We ran PBEsol+DMFT on HfTi2Zn3 (space group P4/mmm, #123) and found that its long-time d-shell moment in the paramagnet (maximum over sites) is 0.174 μ_B, its max. d-shell μ_inst is 1.739 μ_B and its ratio of the quasiparticle effective mass to the band mass is 1.197.
We ran PBEsol+DMFT on NiSi (space group P4/nmm) (on the lattice of PdSi) and found that its long-time d-shell moment in the paramagnet (maximum over sites) is 0.045 μ_B, its max. d-shell μ_inst is 0.998 μ_B and its ratio of the quasiparticle effective mass to the band mass is 1.196.